Calculated properties

Formula & Method & Remark & n-type Schottky barrier [eV] & p-type Schottky barrier [eV] \\
\hline
Si(001) contacted by CuSe$_2$ & r2SCAN with HSE06 band edges & this method failed its lab check & 0.00 & 1.12 \\
AlN(000-1) contacted by ZrCu$_5$ & r2SCAN with HSE06 band edges & this method failed its lab check & 2.59 & 3.02 \\
InAlAs$_2$(001) contacted by IrO$_2$ & r2SCAN with HSE06 band edges & this method failed a lab check: a barrier's change between two contacts on one III–V crystal; this method failed a lab check: a barrier's change between two nitrides or other such compounds on Si or Ge & 0.97 & 0.39 \\
O-terminated diamond(111) contacted by Ti & r2SCAN with HSE06 band edges & this method failed its lab check & 3.65 & 1.65 \\